{"formula": "CoGa", "sg": "Pm-3m", "case": "on the lattice of CoFe", "xc": "DFT-LDA", "net magnetization [μ_B/atom]": 0.0}
{"formula": "MoW3S2Se6", "case": "sheet, -1.5% biaxial strain in its plane", "xc": "GGA-PBE", "remark": "doubtful", "ionisation energy [eV]": 5.1}